We ran r²SCAN on NiAs-type IrSb and found that its computed band gap E_g is 0.00 eV.